First-principles data

Q: What does LDA give for a (112̄0) slab of HfTaN₂ (#187) (t_film = 7.5 Å)?
A: The nearest-neighbor distance averaged over all atoms is 2.096 Å, the film thickness t from the outermost nuclear positions is 6.003 Å and the minimum atomic pair distance r_min is 1.999 Å.

Task: estimate the GGA-PBE result for a (001) slab of SrAg₂Hg (#63) (t_film = 11.3 Å).
Answer: nearest-neighbor distance averaged over all atoms 2.954 Å, film thickness t from the outermost nuclear positions 10.07 Å and minimum atomic pair distance r_min 2.759 Å

Task: estimate the GGA-PBEsol result for the (110) surface of RuCo3Al4 (P4/mmm) (6.1 Å film).
Answer: nearest-neighbor distance averaged over all atoms 2.443 Å, film thickness t from the outermost nuclear positions 4.165 Å and minimum atomic pair distance r_min 2.371 Å

Task: estimate the GGA-PBEsol result for a (111) slab of Cu₃Ni (#221) (t_film = 8.2 Å).
Answer: nearest-neighbor distance averaged over all atoms 2.469 Å, film thickness t from the outermost nuclear positions 6.115 Å and minimum atomic pair distance r_min 2.454 Å

Q: What does PBE+D3(BJ) give for an atomically thin sheet of Hf₂ZrSe₄Te₂ (#12) (thickness 1 layer)?
A: The nearest-neighbor distance averaged over all atoms is 2.713 Å, the height difference Δz between the highest and lowest atoms is 3.646 Å, the a is 3.792 Å and the unit-cell parameter b is 19.75 Å.

Task: estimate the PBE+D3(BJ) result for a sheet of 3R-MoSe2 (R3m) (3 layers).
Answer: nearest-neighbor distance averaged over all atoms 2.529 Å, height difference Δz between the highest and lowest atoms 16.06 Å and mean interlayer spacing ⟨d⟩ 6.356 Å

Task: estimate the GGA-PBE result for a (100) slab of ordered PbS₀.₅Se₀.₅ (#59) (t_film = 8.6 Å).
Answer: nearest-neighbor distance averaged over all atoms 2.775 Å, film thickness t from the outermost nuclear positions 6.498 Å and minimum atomic pair distance r_min 2.736 Å

Q: What does GGA-PBE give for a (112̄0) slab of InAl₂P₃ (#156) (t_film = 4.0 Å)?
A: The nearest-neighbor distance averaged over all atoms is 2.346 Å, the film thickness t from the outermost nuclear positions is 2.705 Å and the minimum atomic pair distance r_min is 2.305 Å.

Q: What does PBE+D3(BJ) give for an atomically thin sheet of nickel(II) telluride (#166) (N = 2 layers)?
A: The nearest-neighbor distance averaged over all atoms is 2.482 Å, the height difference Δz between the highest and lowest atoms is 10.20 Å and the mean interlayer spacing ⟨d⟩ is 6.489 Å.

Task: estimate the GGA-PBE result for a (112̄0) slab of CoAg (#166) (t_film = 6.8 Å).
Answer: nearest-neighbor distance averaged over all atoms 2.505 Å, film thickness t from the outermost nuclear positions 5.741 Å and minimum atomic pair distance r_min 2.266 Å

Task: estimate the GGA-PBEsol result for a (100) slab of Ga₂NP (#31) (t_film = 5.2 Å).
Answer: nearest-neighbor distance averaged over all atoms 1.999 Å, film thickness t from the outermost nuclear positions 4.288 Å and minimum atomic pair distance r_min 1.856 Å

Task: estimate the GGA-PBE result for the (001) surface of PdNiSi2 (P21/m) (17.8 Å film).
Answer: nearest-neighbor distance averaged over all atoms 2.336 Å, film thickness t from the outermost nuclear positions 16.61 Å and minimum atomic pair distance r_min 2.286 Å

Q: What does GGA-PBEsol give for a (010) slab of distrontium germanide (#62) (t_film = 10.2 Å)?
A: The nearest-neighbor distance averaged over all atoms is 3.108 Å, the film thickness t from the outermost nuclear positions is 8.539 Å and the minimum atomic pair distance r_min is 3.050 Å.

Q: What does GGA-PBE give for a (100) slab of BiSbSe₃ (#62) (t_film = 5.8 Å)?
A: The nearest-neighbor distance averaged over all atoms is 2.709 Å, the film thickness t from the outermost nuclear positions is 5.452 Å and the minimum atomic pair distance r_min is 2.582 Å.

Task: estimate the rev-vdW-DF2 result for an atomically thin sheet of ordered W₀.₅Mo₀.₅Te₂ (#8) (N = 2 layers).
Answer: nearest-neighbor distance averaged over all atoms 2.731 Å, height difference Δz between the highest and lowest atoms 10.71 Å and mean interlayer spacing ⟨d⟩ 7.077 Å

Q: What does GGA-PBEsol give for a slab model of the (100) surface of Fe₂Ni₃ (thickness ≈ 7 Å, indexed as {211} in the underlying cubic cell, Pt substituted for the outermost Fe)?
A: The nearest-neighbor distance averaged over all atoms is 2.423 Å, the height difference Δz between the highest and lowest atoms is 6.526 Å and the shortest interatomic distance between a substituted site and the remainder of the film is 2.522 Å.

Q: What does GGA-PBE give for a (101̄0) slab of hcp aluminum (t_film = 7.4 Å)?
A: The nearest-neighbor distance averaged over all atoms is 2.831 Å, the film thickness t from the outermost nuclear positions is 5.706 Å and the minimum atomic pair distance r_min is 2.831 Å.

Q: What does GGA-PBEsol give for a (112̄0) slab of CoCu (#187) (t_film = 8.6 Å)?
A: The nearest-neighbor distance averaged over all atoms is 2.377 Å, the film thickness t from the outermost nuclear positions is 7.411 Å and the minimum atomic pair distance r_min is 2.289 Å.

Q: What does GGA-PBE give for a (110) slab of cadmium telluride (t_film = 4.7 Å)?
A: The nearest-neighbor distance averaged over all atoms is 2.774 Å, the film thickness t from the outermost nuclear positions is 2.828 Å and the minimum atomic pair distance r_min is 2.774 Å.

Task: estimate the r2SCAN+D3(BJ) result for an atomically thin sheet of ordered In₀.₅Ga₀.₅Se (#164) (N = 3 layers).
Answer: nearest-neighbor distance averaged over all atoms 2.555 Å, height difference Δz between the highest and lowest atoms 21.71 Å and mean interlayer spacing ⟨d⟩ 8.319 Å

Q: What does GGA-PBE give for the (100) surface of CaTa2O6 (P42/mnm) (4.9 Å film)?
A: The nearest-neighbor distance averaged over all atoms is 1.923 Å, the film thickness t from the outermost nuclear positions is 4.768 Å and the minimum atomic pair distance r_min is 1.822 Å.

Q: What does LDA give for a (112̄0) slab of BaCa₂Sb₂ (#164) (t_film = 7.6 Å)?
A: The nearest-neighbor distance averaged over all atoms is 3.123 Å, the film thickness t from the outermost nuclear positions is 5.114 Å and the minimum atomic pair distance r_min is 3.022 Å.

Task: estimate the GGA-PBEsol result for a (110) slab of TaWMo₂ (#225) (t_film = 6.7 Å).
Answer: nearest-neighbor distance averaged over all atoms 2.684 Å, film thickness t from the outermost nuclear positions 4.454 Å and minimum atomic pair distance r_min 2.647 Å

Q: What does GGA-PBE give for the (0001) surface of CrSi2 (P6422) (10.6 Å film) (remark: doubtful)?
A: The nearest-neighbor distance averaged over all atoms is 2.407 Å, the film thickness t from the outermost nuclear positions is 8.584 Å and the minimum atomic pair distance r_min is 2.339 Å.